Q: What does PBEsol on HSE06 geometries give for vanadium incorporated on the silicon sublattice next to a silicon-on-carbon antisite defect in 4H-carborundum (4H polytype, charge -1, spin 1, on the quasi-cubic site of C and the quasi-cubic site of Si, about C3v symmetry, nucleus: C with 4 Si at 1.87 to 1.89 Å, 3.99 Å from the atom with the most spin, mean of 6 alike)?
A: The ¹³C isotropic hyperfine parameter a_iso is 6.91 MHz, the axial component b of the carbon-13 hyperfine tensor (A∥ = a + 2b) is 0.56 MHz and the site spin magnetisation (Voronoi-cell integration) is 0.011 electrons.

Task: estimate the DD-PBE0 on HSE06 geometries result for a nearest-neighbor C_i–B_C pair in diamond (carbon) (charge 0, spin 1/2, about Cs symmetry, nucleus: C with 3 C at 1.25 to 1.44 Å and 1 B at 1.89 Å, part of the defect, 1.25 Å from the atom with the most spin).
Answer: ¹³C isotropic hyperfine parameter a_iso -31.5 MHz, axial component b of the carbon-13 hyperfine tensor (A∥ = a + 2b) -5.59 MHz and site spin magnetisation (Voronoi-cell integration) -0.015 electrons